Calculated properties

formula, space group, functional, enthalpy of formation [eV atom⁻¹]
Th5Fe4OsC5H5, P42/m, r2SCAN meta-GGA, -0.3
yttrium copper arsenide (Y2Cu3As4), I4/mmm, r2SCAN+rVV10, -0.8
MoCu3 intermetallic, P-1, r2SCAN meta-GGA, 0.0
WBi3 intermetallic, Cmce, r2SCAN+rVV10, 0.1